DFT results

H2Sb2ZrO6 (space group P-3m1) | OFR2 | mean electron mass 0.59 electron masses
In5AlN6 (space group Cmmm) | r2SCAN+D3(BJ)-ATM | computed band gap 0.80 eV
Hg4ZnSeTe4 (space group R3m) | B3LYP | computed smallest direct gap 0.188 eV
SrCuH3 (space group Cmc21), at 10 GPa | r²SCAN | computed smallest direct gap 1.716 eV
SrCaZn2Te2O10 (space group C2) | GW (G0W0 from HSE06) | computed band gap 4.90 eV
In2AlBSb4 (space group P-42m) | PBEsol | density of states within about 0.4 eV of the Fermi level 0.099 states/eV per atom | shear modulus (Hill average) 26.89 GPa | Young's modulus (Hill average) 69.34 GPa | elastic constant C11 80.54 GPa | elastic constant C12 42.50 GPa | elastic constant C13 42.02 GPa
La2SbO2 (space group I4/mmm) | r²SCAN | volume 23.1 Å³ per atom
Li7TaO6 (space group R3), (0001) in-plane biaxial strain of -1.2% | HISS | computed band gap 7.01 eV
BaMgTe2 (space group Pnma) | r²SCAN | hole mass (harmonic mean over directions) 0.537 m_e | highest zone-centre vibration of the computed cell 284.4 cm⁻¹
NaLiRaSnSe4 (space group I-4), uniaxial [001] strain of +3.6% | r²SCAN | volume 30.1 Å³ per atom
In3Al2P4Sb (space group R3m), (0001) in-plane biaxial strain of +4.5% | PET-OMAD-S (machine-learned potential) | volume 26.4 Å³ per atom
Si5C (space group P-6m2) | HSEsol | density of states within about 0.4 eV of the Fermi level 0.074 states/eV per atom